Formula, Symmetry, System, Functional, Remark, Result
Ge1 Ti1, No. 63, -, r²SCAN, -, λ_ep 0.31; relative contribution of the three lowest phonon branches to λ 37 %; superconducting critical temperature T_c 0.00 K; anisotropic superconducting transition temperature 0.00 K; renormalized Sommerfeld coefficient γ_0(1 + λ_ep) 2.9 mJ/(K² mol of formula units); density of states at the Fermi level for both spins 0.46 per eV per atom
La6 O12 Rh1, No. 148, -, r²SCAN and HSE06, -, high-frequency relative permittivity 5.35; ionic part of the relative permittivity 21.3; index of refraction 2.31; birefringence Δn 0.107; electronic zero-frequency reflectivity R(0) 0.157; electronic polarisability 42.9 Å³ per formula unit
BiSb3Te3S3, Cm, electrons, HSE06 + spin-orbit coupling, -, thermopower S with 1e+18 carriers/cm³ at 300 K -250 μV/K; thermopower S with 1e+19 carriers/cm³ at 300 K -106 μV/K; thermopower S with 1e+20 carriers/cm³ at 300 K -44 μV/K
Ni1 O4 Sc1 Zn1, No. 15, -, r²SCAN+U, -, one-dimensional r.m.s. amplitude of vibration of zinc atoms at 0 K 0.041 Å; one-dimensional r.m.s. amplitude of vibration of nickel atoms at 0 K 0.036 Å; one-dimensional r.m.s. amplitude of vibration of scandium atoms at 0 K 0.041 Å; one-dimensional r.m.s. amplitude of vibration of oxygen atoms at 0 K 0.053 Å
Sr2CoTeO6, P-1, -, r²SCAN+U, has imaginary modes, softest phonon mode frequency (negative if unstable) -24 cm⁻¹; frequency of the highest phonon mode 751 cm⁻¹
Ca3 S4 Sr1, No. 65, -, r²SCAN, -, hole polaron coupling constant (Froehlich alpha) 2.11; hole polaron binding energy 88 meV; hole polaron effective mass 1.3 mₑ; effective longitudinal optical phonon frequency 41 meV
ZnCo2O4, Fd-3m, at 600 K, r²SCAN+U, -, cubic force at classical thermal amplitudes (% of harmonic) 18; four-phonon percentage of the total scattering rate of heat-carrying phonons 9; percentage contribution of tunneling to thermal conductivity 2
In1 Pt1 Sc1, No. 189, -, PBEsol + spin-orbit coupling, -, superconducting T_c for a Coulomb pseudopotential of 0.10 1.9 K; superconducting T_c for a Coulomb pseudopotential of 0.16 0.71 K
Au2 Ba1 Ge1 Te4, No. 23, -, r²SCAN + spin-orbit coupling, "The undoped crystal's own electrons and holes change the coefficient by 10 μV/K or more up to 10¹⁹ per cm³ at 300 K, up to 10²⁰ at 600 K and up to 10²⁰ at 900 K, and the second set's often at heavier doping and lower temperature too. Those values hang on the overlap, and on giving electrons and holes the same relaxation time. r2SCAN can close a real gap. HSE06 gives these bands a gap of 0.11 eV", intrinsic carrier conc. (T = 300 K) 2e+19 cm^-3; intrinsic carrier conc. (T = 600 K) 4e+19 cm^-3; intrinsic carrier conc. (T = 900 K) 6.3e+19 cm^-3
Ba4 K1 O1 Sb3, No. 140, -, r²SCAN + spin-orbit coupling, "The undoped crystal's own electrons and holes change the coefficient by 10 μV/K or more up to 10¹⁸ per cm³ at 900 K, and the second set's often at heavier doping and lower temperature too. Those values hang on the gap, and on giving electrons and holes the same relaxation time. r2SCAN usually makes a gap too narrow. HSE06 gives these bands a gap of 1.59 eV", intrinsic carrier conc. (T = 600 K) 3.5e+15 cm^-3; intrinsic carrier conc. (T = 900 K) 3.3e+17 cm^-3
anti-Ruddlesden-Popper Ca4Sb2O, No. 139, -, r²SCAN+rVV10, -, Ca c-axis RMS displacement at 298 K 0.111 Å; √⟨u_⊥c²⟩ of Ca at 298 K 0.096 Å; Sb c-axis RMS displacement at 298 K 0.084 Å; √⟨u_⊥c²⟩ of Sb at 298 K 0.093 Å; O c-axis RMS displacement at 298 K 0.214 Å; √⟨u_⊥c²⟩ of O at 298 K 0.079 Å
Sr7CaPd2O12, R32, holes, HSE06 + spin-orbit coupling, -, thermopower S with 1e+18 carriers/cm³ at 900 K 785 μV/K; thermopower S with 1e+19 carriers/cm³ at 900 K 586 μV/K; thermopower S with 1e+20 carriers/cm³ at 900 K 390 μV/K; thermopower S with 1e+21 carriers/cm³ at 900 K 205 μV/K
As2 O1 Sr4, No. 139, -, HSE06 + spin-orbit coupling, -, intrinsic carrier conc. (T = 900 K) 1.1e+15 cm^-3
Zn2GaAsO6, C2/c, -, HSE, -, high-frequency relative permittivity 3.69; index of refraction 1.92; birefringence Δn 0.071; electronic zero-frequency reflectivity R(0) 0.099; electronic polarisability 11.8 Å³ per formula unit
O10 Sc2 Se2 Te1, No. 14, T/K = 300, r²SCAN, -, frequency ω at which the normalized cumulative κ_L reaches 50% 41 cm⁻¹; frequency ω at which the normalized cumulative κ_L reaches 90% 263 cm⁻¹
Ag2 O12 Sr1 V4, No. 125, hole transport, r²SCAN + spin-orbit coupling, "The holes are so heavy that they may hop rather than move in bands, which the calculation assumes", thermopower S with 1e+18 carriers/cm³ at 600 K 783 μV/K; thermopower S with 1e+19 carriers/cm³ at 600 K 585 μV/K; thermopower S with 1e+20 carriers/cm³ at 600 K 387 μV/K; thermopower S with 1e+21 carriers/cm³ at 600 K 187 μV/K